With rev-vdW-DF2, we obtain for the reaction Rh(CH3C(O)CHC(CH2)O)(cod)* → Rh(cod)* + CH3C(O)CHC(CH2)O* on Rh(211) (cod: 1,5-cyclooctadiene) a length of the breaking Rh-O bond in the transition state of 2.35 Å, an abs(ν_imag) at the TS, rigid slab of 49 1/cm, a net Bader charge on the adsorbate in the activated complex of -0.50 e and a ΔZPE‡ (forward) of -0.04 eV.